DFT results

Pt<sub>3</sub>TlAs(001) (P4mm, #99) by r²SCAN+rVV10 → E<sub>surf</sub> 0.81 J m⁻²
stannite-type Cu<sub>2</sub>HgGeS<sub>4</sub>(001) by r²SCAN+rVV10 → E<sub>surf</sub> 0.53 J m⁻²
Ta3AsTe3 (P63/m), (20-21) surface by r²SCAN → E<sub>surf</sub> 0.79 J m⁻²
Ni2Pd (I41/amd), (001) surface by r²SCAN → E<sub>surf</sub> 1.83 J m⁻²